Within HSE06 ΔSCF on r2SCAN+rVV10 geometries, a Cl atom (bonded to Si of the surface; Cl-surface Si 2.02 Å; one of 3 alike) of the adsorbed product of the step HfCl3* → HfCl2* + Cl* (earlier: HfCl4 dissociates at its bond to Cl) on clean β-Si3N4(0001) surface (coverage 0.67 per nm²) (remark: its lab check passed, but had no case like this; the surface is metastable, as it has a lower form; the product may have lower forms) is found to have a core-level Cl 2p3/2 binding energy (from the vacuum level of the adsorbate-free surface, calibrated to one measured line) of 204.51 eV. Within r2SCAN ΔSCF on r2SCAN+rVV10 geometries, a Cl atom (bonded to 3 Ru of the surface) of reacted AlCl3 (split into AlCl2 (on Ru) and Cl (on Ru)) on clean Ru(0001) surface (coverage 0.99 per nm²) (remark: its lab check passed, but had no case like this; other products may be lower) is found to have a core-level Cl 2p3/2 binding energy (from the Fermi level, calibrated to one measured line) of 198.80 eV. Within HSE06 ΔSCF on r2SCAN+rVV10 geometries, a Cl atom (bonded to Al, and to Hf of the surface; one of 2 alike) of intact adsorbed AlCl3 on hydroxylated monoclinic HfO2(-111) surface (2.3 terminal OH/nm², 2.3 bridging OH/nm²) (coverage 0.76 per nm²) (remark: its lab check passed, but had no case like this) is found to have a core-level Cl 2p3/2 binding energy (from the vacuum level of the adsorbate-free surface, calibrated to one measured line) of 203.82 eV. A Cl atom (in AlCl2; bonded to Al) of the adsorbed product of the step AlCl3 → AlCl2* + Cl* on clean Ir(111) surface (coverage 0.98 per nm²) was studied in PBEsol ΔSCF on r2SCAN+rVV10 geometries (remark: its lab check passed, but had no case like this; the product may have lower forms), where its core-level Cl 2p3/2 binding energy (from the Fermi level, calibrated to one measured line) equals 198.32 eV. Within HSE06 ΔSCF on r2SCAN+rVV10 geometries, a Cl atom (bonded to Ti; Cl-Ti 2.25 Å) of intact adsorbed TiCl4 on amorphous Al2O3 with 7.2 F per nm² (coverage 0.90 per nm²) (remark: its lab check passed, but had no case like this; one small patch, and a learned potential made the glass; the surface is metastable, as it has a lower form; partly dissociated, with a bond stretched by over 18%; a bond of the surface opens) is found to have a core-level Cl 2p3/2 binding energy (from the vacuum level of the adsorbate-free surface, calibrated to one measured line) of 204.80 eV. A Cl atom (in C3H7ClSi; bonded to Si; accepting an H bond from O) of the adsorbed product of the step O-H* + O-Si(nPr)Cl2* → (O)2Si(nPr)Cl* + HCl (earlier: Si(nPr)Cl3 binds at O-H and loses Cl as HCl) on SiO2 (amorphous, 4.1 surface OH per nm²) (coverage 0.69 per nm²) was studied in r2SCAN ΔSCF on r2SCAN+rVV10 geometries (remark: its lab check passed, but had no case like this; one small patch, and a learned potential made the glass; the surface is metastable, as it has a lower form; the product may have lower forms), where its core-level Cl 2p3/2 binding energy (from the vacuum level of the adsorbate-free surface, calibrated to one measured line) equals 206.01 eV. Within r2SCAN ΔSCF on r2SCAN+rVV10 geometries, a Cl atom (bonded to Ta; Cl-Ta 2.30 Å) of intact adsorbed TaCl5 on pristine p(2×2)-reconstructed Si(100) with buckled dimers (coverage 0.85 per nm²) (remark: its lab check passed, but had no case like this; partly dissociated, with a bond stretched by over 18%; at best metastable, as a reacted form is lower; less sure, as electrons probably drifted into a level that the hole pulls down; a charge-transfer final state, so the main line may lie higher) is found to have a core-level Cl 2p3/2 binding energy (from the vacuum level of the adsorbate-free surface, calibrated to one measured line) of 204.19 eV. A Cl atom (bonded to Al and 2 Ru of the surface) of reacted HfCl4 (split into Cl3Hf (on Al and Ru) and Cl (on Al and Ru)) on bare RuAl(110) (coverage 1.00 per nm²) was studied in r2SCAN ΔSCF on r2SCAN+rVV10 geometries (remark: its lab check passed, but had no case like this; other products may be lower), where its core-level Cl 2p3/2 binding energy (from the Fermi level, calibrated to one measured line) equals 198.84 eV. A Cl atom (bonded to 3 Mo of the surface; one of 3 alike) of reacted GaCl3 (split into Ga (on Mo) and 3 × Cl (on Mo)) on clean Mo(110) surface (coverage 0.89 per nm²) was studied in RPBE ΔSCF on r2SCAN+rVV10 geometries (remark: its lab check passed, but had no case like this; other products may be lower), where its core-level Cl 2p3/2 binding energy (from the Fermi level, calibrated to one measured line) equals 199.38 eV.